DFT results

Crystal; Space group; System; Theory; Remark; Surface formation energy [J/m²]
BaAg2SiSe2Te2; C2; (100) surface, 14.7 Å film; r2SCAN+rVV10+SOC; doubtful: it includes the strain energy of another functional's geometry; 0.37